First-principles data

crystal, space group, method, result
CdTi8, "I4/mmm, no. 139", DFT-r2SCAN, atomic volume 17.7 Å3/atom
CH2P4, P1, HSE12s, calculated band gap 1.16 eV